DFT results

Compound & Space group & Functional & Isotropic shear modulus [GPa] & Isotropic Young's modulus [GPa] & Isotropic Poisson's ratio & Elastic constant C11 [GPa] & Elastic constant C12 [GPa] & Elastic constant C13 [GPa] & experiment \\
\hline
alpha-CsCl & Pm-3m & LDA & 14.1 & 35.6 & 0.261 & 44.4 & 15.0 & 15.0 & shear modulus 10 GPa, Young's modulus 25 GPa (cubic, polycrystal, 293 K), Poisson's ratio 0.266 (298 K, adiabatic, Hill average of single-crystal elastic constants, ultrasonic), C11 36.4 GPa (cesium chloride), C12 9.2 GPa (single crystal, 293 K, ultrasonic) \\